ZnSn(BO3)2 (space group R-3), (0001) surface by r2SCAN+rVV10 => surface energy 1.1 J/m^2
ErAgTe2 (space group P3m1), (11-20) surface by DFT-r2SCAN => surface energy 0.4 J/m^2
tetragonal PbTiO3 (space group P4mm), (1 0 0) surface by DFT-r2SCAN => surface energy 0.8 J/m^2
Y5Ir3 (space group P4/ncc), (1 0 0) surface by DFT-r2SCAN => surface energy 1.3 J/m^2
AgCuZnSnTe4 (space group I-4), (2 1 1) surface by DFT-r2SCAN => surface energy 0.3 J/m^2
Mg3Hg2Se5 (space group C2), (3 0 -2) surface by r2SCAN+rVV10 => surface energy 0.5 J/m^2
Hf3O (space group R-3c), (11-20) surface by r2SCAN+rVV10 => surface energy 2.4 J/m^2
Ta3NbC4 (space group P-6m2), (10-11) surface by DFT-r2SCAN => surface energy 2.7 J/m^2
TmWC2 (space group Pnma), (1 0 1) surface by DFT-r2SCAN => surface energy 2.1 J/m^2
Sr2RuTaO6 (space group C2/m), (100) surface by DFT-r2SCAN => surface energy 1.4 J/m^2
W7Mo (space group R-3m), (10-10) surface by DFT-PBEsol => surface energy 3.7 J/m^2
Ni5Cu6 (space group C2/m), (010) surface by DFT-r2SCAN => surface energy 2.1 J/m^2